Task: estimate the DFT (PBEsol) result for Cd2HgSTe2 in Imm2.
Answer: V/N 31.0 A^3/atom

Task: estimate the PET-MAD-S 1.6+D3(BJ) (machine-learned potential) result for YLuV2O8 in I-4m2.
Answer: lowest zone-center optical phonon frequency (negative if imaginary) 75.19 cm^-1

Q: What does DFT-LDA give for Hf3ZrS4Se4 in P3m1?
A: The calculated E_gap is 0.32 eV.

Q: What does DFT (PBEsol) give for a (111) film of Cu3Ni (about 8 Å thick, with Co for the outermost Cu)?
A: The DOS spin polarization near E_F is -80.48 % and the maximum atom-resolved spin moment is 1.698 Bohr magnetons.

Task: estimate the DFT (r2SCAN) result for the (10-10) surface plane of h-ZrRuP in P-62m (film thickness 11.1 Å) (remark: doubtful: it includes the strain energy of another functional's geometry).
Answer: surface formation energy 2.38 J m⁻²

Task: estimate the DFT (PBE) result for YInO3 in R32.
Answer: lattice parameter a 5.668 Å and unit-cell parameter c 15.18 Å

Task: estimate the DFT (r2SCAN) result for a (110) thin film of ScRu (~9 Å thick, outermost Sc replaced by Nb).
Answer: density of states within about 0.2 eV of the Fermi energy 0.732 states/eV per atom

Q: What does hybrid DFT (HSE06) give for the (10-10) surface of PbS in P63mc (3.6 Å film)?
A: The ionization potential is 4.59 eV.
Measurements on PbS (Fm-3m) find an ionisation energy of 5 eV (photoemission threshold).

Task: estimate the DFT (r2SCAN) result for the (11-20) surface plane of InAlP2 in R3m (film thickness 8.0 Å).
Answer: conduction band minimum below the vacuum level 3.99 eV

Q: What does PET-OMat-S (machine-learned potential) give for ZrCrRu2 in P4/mmm?
A: The enthalpy of formation is -0.13 eV per atom.

Q: What does DFT (r2SCAN) give for Mn substituting for Fe in bcc Fe in Im-3m (12.5% Mn)?
A: The density of states within about 0.4 eV of the Fermi energy is 0.646 states/eV per atom, the DOS spin polarization near E_F is -60.51 %, the net μ_spin per cell is 21.85 Bohr magnetons and the maximum atom-resolved spin moment is 3.256 Bohr magnetons.

Task: estimate the DFT (PBE) result for Co substituting for Cu in Cu in Fm-3m (1 in 27).
Answer: density of states within about 0.4 eV of the Fermi energy 0.380 states/eV per atom, net μ_spin per cell 0.065 Bohr magnetons, maximum atom-resolved spin moment 0.072 Bohr magnetons and DOS spin polarization near E_F -24.69 %

Task: estimate the DFT (PBE) result for the (100) surface plane of Mn2HgS3 in Imm2 (film thickness 6.1 Å).
Answer: work function Φ 4.72 eV

Task: estimate the DFT-LDA result for the (110) surface plane of fcc ScH2 (film thickness 10.0 Å).
Answer: density of states within about 0.2 eV of the Fermi energy 0.276 states/eV per atom

Q: What does DFT (PBE) give for a (100) thin film of TiGa3 (with a thickness of about 8 Å)?
A: The work function Φ is 4.34 eV.

Q: What does DFT (PBEsol) give for the (100) surface plane of TaNbAsP in Imm2 (film thickness 10.1 Å)?
A: The work function Φ is 4.75 eV.

Task: estimate the DFT (r2SCAN) result for MoN in P6_3/mmc.
Answer: density of states within about 0.4 eV of the Fermi energy 0.413 states/eV per atom

Q: What does DFT (PBE) give for α-quartz BeF2 in P3121?
A: The calculated minimum direct band gap is 8.378 eV.

Q: What does DFT (r2SCAN) give for the I_Te defect in rocksalt LaTe (1-in-16 replacement)?
A: The energy of substitution is 1.20 eV.

Q: What does PBE+D3(BJ) give for Sb2SeSI2 in Pmc2_1 (remark: doubtful)?
A: The reciprocal of the direction-averaged inverse hole effective mass is 0.776 m_0.

Task: estimate the PBE+U result for the (110) surface plane of Rb2NaCoF6 in Fm-3m (film thickness 6.1 Å) (remark: doubtful: it includes the strain energy of another functional's geometry).
Answer: surface formation energy 0.07 J m⁻²

Task: estimate the DFT (PBEsol) result for Au8Pd4InBi3 in I4/mmm.
Answer: crystal density 15.46 g cm⁻³, ⟨d_NN⟩ 2.837 Å, lattice parameter a 8.138 Å, unit-cell parameter c 8.898 Å, mean In–neighbor distance (12 nearest neighbors) 2.911 Å and mean Bi–neighbor distance (12 nearest neighbors) 2.989 Å

Task: estimate the DFT (PBEsol) result for the (010) surface of PbSO3 in P21/m (8.0 Å film).
Answer: conduction band minimum below the vacuum level 3.48 eV

Q: What does MACE-MPA-0 (machine-learned potential) give for ScInCd2Al2O8 in Pm?
A: The polycrystalline shear modulus in the Voigt-Reuss-Hill approximation is 41.48 GPa, the isotropic Young's modulus in the Voigt–Reuss–Hill (VRH) scheme is 113.7 GPa, the ω_max(Γ) of the simulation cell is 657.3 cm^-1, the mixing energy relative to ScCdAlO4 and InCdAlO4 in the R3m structure is 9.480 meV atom⁻¹, the Poisson's ratio (Voigt–Reuss–Hill average) is 0.370 and the longitudinal sound velocity v_l (polycrystalline) is 6.097 km/s.